- bare, unpassivated (0001) surface of the α polymorph of Al$_2$O$_3$, C atom (bonded to 2 F and 2 C; one of 4 alike) of intact adsorbed octafluorocyclobutane, surface coverage 0.73 nm⁻²: r2SCAN ΔSCF on r2SCAN+rVV10 geometries (remark: not checked against measurements; less sure, as electrons probably drifted into a level that the hole pulls down) core-level C 1s binding-energy shift (relative to C bonded to 2 F and 2 C in gaseous C4F8) -0.05 eV, final-state (screening) part of the C 1s shift (relative to C bonded to 2 F and 2 C in gaseous C4F8) -0.76 eV
- clean Ru(0001), C atom (bonded to H, O and C, and to 2 Ru of the surface) of intact adsorbed MeCHO, surface coverage 0.99 nm⁻²: RPBE ΔSCF on r2SCAN+rVV10 geometries (remark: not checked against measurements; at best metastable, as a reacted form is lower) core-level C 1s binding-energy shift (relative to C bonded to H, O and C in gaseous MeCHO, after adding the adsorbate-free surface's work function) -3.39 eV
- SiO$_2$ (amorphous, 4.1 surface OH per nm²), C atom (in C4H10Al; bonded to 2 H, C and Al; one of 2 alike) of reacted AlEt3 (split into C4H10Al (on O) and C2H5 (on Si)), surface coverage 0.69 nm⁻²: HSE06 ΔSCF on r2SCAN+rVV10 geometries (remark: not checked against measurements; one small patch, and a learned potential made the glass; the surface is metastable, as it has a lower form; other products may be lower) ΔE$_B$(C 1s) with C bonded to 2 H, C and Al in gas-phase AlEt3 as zero -0.07 eV
- hydroxylated monoclinic HfO2(-111), with 2.3 terminal OH and 2.3 bridging OH per nm², C atom (in C5H9O2; bonded to 2 O and C) of reacted tBuCOOH (split into C5H9O2 (on Hf) and H (on O)), coverage 0.76 per nm²: PBEsol ΔSCF on r2SCAN+rVV10 geometries (remark: not checked against measurements; other products may be lower; less sure, as electrons probably drifted into a level that the hole pulls down) core-level C 1s binding-energy shift (relative to C bonded to 2 O and C in gaseous tBuCOOH) -1.13 eV
- a-Si$_3$N$_4$ with 4.3 NH$_2$ sites and 4.3 NH sites per nm² of surface, C atom (bonded to H, O and C, and to N of the surface) of intact adsorbed butanal, surface coverage 0.86 nm⁻²: r2SCAN ΔSCF on r2SCAN+rVV10 geometries (remark: not checked against measurements; one small patch, and a learned potential made the glass; the surface is metastable, as it has a lower form; at best metastable, as a reacted form is lower) core-level C 1s binding-energy shift (relative to C bonded to H, O and C in gaseous butanal) -2.50 eV, initial-state part of the C 1s shift (relative to C bonded to H, O and C in gaseous butanal) -0.42 eV, final-state (screening) part of the C 1s shift (relative to C bonded to H, O and C in gaseous butanal) -2.08 eV
- clean a-InGaZnO$_4$ slab, C atom (bonded to 2 H, C and Al; C-C 1.53 Å, C-Al 1.96 Å) of intact adsorbed AlEt3, surface coverage 0.86 nm⁻²: HSE06 ΔSCF on r2SCAN+rVV10 geometries (remark: not checked against measurements; one small patch, and a learned potential made the glass; at best metastable, as a reacted form is lower) ΔE$_B$(C 1s) with C bonded to 2 H, C and Al in gas-phase AlEt3 as zero -0.17 eV
- bare TiN(100), C atom (bonded to 3 H and Pt; one of 3 alike) of intact adsorbed Pt(MeCp)Me3, coverage 0.86 per nm²: PBEsol ΔSCF on r2SCAN+rVV10 geometries (remark: not checked against measurements; partly dissociated, with a bond stretched by over 18%) C 1s photoemission binding-energy shift ΔE$_b$ from the C site bonded to 3 H and Pt in the gas-phase MeCpPtMe3 precursor, corrected by adding the surface's pre-adsorption work function -2.51 eV
- 4H-carborundum, substitutional Y on the Si site (YSi), 4H polytype, charge -1, on the Si site with 4 C at 1.88 to 1.89 Å, atom: C with 3 Si at 1.81 to 1.82 Å and 1 Y at 2.22 Å, 2.2 Å from the defect: PBEsol ΔSCF on r2SCAN geometries (remark: such values missed their lab check) C 1s XPS chemical shift vs. the equivalent site in the defect-free crystal -1.47 eV, ΔE$_B$(C 1s) relative to the perfect-crystal C site average -1.50 eV
- Si(100)-(2×1), with one F on each dimer atom, C atom (in C4H10Ga; bonded to 2 H, C and Ga; one of 2 alike) of reacted GaEt3 (split into C4H10FGa (with F from the slab, with no bond to the surface) and C2H5 (on Si)), coverage 0.85 per nm²: PBEsol ΔSCF on r2SCAN+rVV10 geometries (remark: not checked against measurements; other products may be lower) core-level C 1s binding-energy shift (relative to C bonded to 2 H, C and Ga in gaseous GaEt3) 0.17 eV
- O(2×1)/Mo(110) with threefold-hollow adsorption at θ_O = 0.5, C atom (in C2H5; bonded to 2 H and C, and to 2 Mo of the surface) of reacted ZnEt2 (split into C2H5Zn (on Mo) and C2H5 (on Mo)), surface coverage 0.89 nm⁻²: RPBE ΔSCF on r2SCAN+rVV10 geometries (remark: not checked against measurements; other products may be lower) core-level C 1s binding-energy shift (relative to C bonded to 2 H, C and Zn in gaseous ZnEt2, after adding the adsorbate-free surface's work function) -0.98 eV
- bare Rh(111), C atom (bonded to 3 H and C) of intact adsorbed EtSH, coverage 1.01 per nm²: PBEsol ΔSCF on r2SCAN+rVV10 geometries (remark: not checked against measurements; at best metastable, as a reacted form is lower; the hole is probably overscreened in this small cell) core-level C 1s binding-energy shift (relative to C bonded to 3 H and C in gaseous EtSH, after adding the adsorbate-free surface's work function) -0.66 eV
- p(2×2)-O/Ir(111) (0.25 ML, fcc hollow), C atom (bonded to 3 F and C; one of 2 alike) of intact adsorbed hexafluoroacetylacetone (enol), surface coverage 0.98 nm⁻²: RPBE ΔSCF on r2SCAN+rVV10 geometries (remark: not checked against measurements; a bond of the surface opens) core-level C 1s binding-energy shift (relative to C bonded to 3 F and C in gaseous Hhfac, 1.34, 1.34, 1.34 and 1.52 Å from its heavy neighbours, after adding the adsorbate-free surface's work function) -1.94 eV
- clean W(110), C atom (bonded to H and 2 C, and to 2 W of the surface; C-C 1.48 to 1.52 Å, C-surface W 2.29 to 2.49 Å) of intact adsorbed RuCp2, surface coverage 0.88 nm⁻²: RPBE ΔSCF on r2SCAN+rVV10 geometries (remark: not checked against measurements; partly dissociated, with a bond stretched by over 18%) chemical shift of the carbon 1s binding energy relative to C with one H, 2 C and one Ru as neighbours in ruthenocene vapour, with the surface's pre-adsorption work function added -0.43 eV
- bare monoclinic ZrO2(-111), C atom (bonded to 3 H and C) of intact adsorbed EtOH, coverage 0.75 per nm²: r2SCAN ΔSCF on r2SCAN+rVV10 geometries (remark: not checked against measurements) core-level C 1s binding-energy shift (relative to C bonded to 3 H and C in gaseous EtOH) -0.35 eV, initial-state part of the C 1s shift (relative to C bonded to 3 H and C in gaseous EtOH) 0.89 eV, final-state (screening) part of the C 1s shift (relative to C bonded to 3 H and C in gaseous EtOH) -1.24 eV
- bare RuAl(110), C atom (in C8H12Pt; bonded to 3 H and C) of reacted Pt(MeCp)Me3 (split into C8H12Pt (on Al and Ru), CH3 (on Al and Ru) and H (on Ru)), coverage 1.00 per nm²: PBEsol ΔSCF on r2SCAN+rVV10 geometries (remark: not checked against measurements; other products may be lower) core-level C 1s binding-energy shift (relative to C bonded to 3 H and C in gaseous Pt(MeCp)Me3, after adding the adsorbate-free surface's work function) -1.51 eV
- bare C54-TiSi2(001), C atom (bonded to 2 H, C and Ga; one of 2 alike) of intact adsorbed GaEt3, coverage 0.64 per nm²: r2SCAN ΔSCF on r2SCAN+rVV10 geometries (remark: not checked against measurements; the thin slab distorts; the surface is metastable, as it has a lower form; at best metastable, as a reacted form is lower) core-level C 1s binding-energy shift (relative to C bonded to 2 H, C and Ga in gaseous GaEt3, after adding the adsorbate-free surface's work function) -1.90 eV, initial-state part of the C 1s shift (relative to C bonded to 2 H, C and Ga in gaseous GaEt3, after adding the adsorbate-free surface's work function) 0.09 eV, final-state (screening) part of the C 1s shift (relative to C bonded to 2 H, C and Ga in gaseous GaEt3, after adding the adsorbate-free surface's work function) -1.99 eV